First-principles data

HCl on amorphous SiO2 with 2.1 trimethylsiloxy (OSiMe3) and 2.1 OH groups per nm², molecularly adsorbed at 0.69 per nm² | CCSD(T)-corrected RPA+rSE//r²SCAN+rVV10 (remark: not checked against measurements; one small patch, and a learned potential made the glass; the surface is metastable, as it has a lower form) | E_ad (negative values indicate attraction to the surface) -0.35 eV